Simulation summary

Sn<sub>3</sub>PbRb<sub>8</sub>Te<sub>12</sub> (space group C2, No. 5), neutral Te-site vacancy | HSE06+D3 | change of the net moment by a vacancy: 0.00 μB
Be<sub>2</sub>SeS (space group R3m, No. 160) | hybrid DFT (HSE06) | energy of formation: -1.0 eV per atom
AlGaS<sub>3</sub> (space group P321, No. 150), scheme: MBD-FI, parts: layers | HSE06+TS (on r2SCAN+rVV10's structures) | exfoliation energy in HSE06+TS: 19.7 meV/Å²
Ca<sub>4</sub>BaO<sub>5</sub> (space group R-3m, No. 166), N substituting for O | the study of a defect (r2SCAN, against HSE06's band edges) | defect's formation energy in mid-gap, under the growth that favours it: 1.43 eV